{"formula": "wurtzite GaN", "case": "fluorine–manganese complex (F(N)–Mn(Ga)), charge -1, spin 5/2, about C1 symmetry, nucleus: N with 3 Ga at 1.89 to 1.92 Å and 1 Mn at 2.09 Å, 2.09 Å from the atom with the most spin", "xc": "r2SCAN on HSE06 geometries", "remark": "in a test radical the isotropic part was over 25% off the all-electron value", "¹⁴N Fermi contact hyperfine constant [MHz]": 2.94, "dipolar hyperfine coupling T of ¹⁴N (A∥ = A_iso + 2T) [MHz]": 0.48}
{"formula": "wurtzite AlN", "sg": "P63mc", "case": "Si on Al's site next to Y on Al's site, charge 0, spin 1/2, about C1 symmetry, nucleus: N with 1 Si at 1.82 Å and 3 Al at 1.90 to 1.93 Å, 1.82 Å from the atom with the most spin", "xc": "DD-PBE0 on HSE06 geometries", "¹⁴N Fermi contact hyperfine constant [MHz]": 33.8, "dipolar hyperfine coupling T of ¹⁴N (A∥ = A_iso + 2T) [MHz]": 1.68, "¹⁴N quadrupole coupling constant e²qQ/h [MHz]": 1.03, "spin density integrated over the atom's Voronoi cell [electrons]": 0.062}
{"formula": "h-BN", "sg": "P63/mmc", "case": "Be on B's site next to C on N's site, at the measured lattice, charge 0, spin 1, about C2v symmetry, nucleus: N with 3 B at 1.44 to 1.46 Å, 2.4 Å from the atom with the most spin, mean of 2 alike", "xc": "DD-PBE0 on HSE06 geometries", "remark": "the ground state is unsure", "¹⁴N Fermi contact hyperfine constant [MHz]": 7.07, "dipolar hyperfine coupling T of ¹⁴N (A∥ = A_iso + 2T) [MHz]": -1.18, "¹⁴N quadrupole coupling constant e²qQ/h [MHz]": 0.22, "spin density integrated over the atom's Voronoi cell [electrons]": 0.074}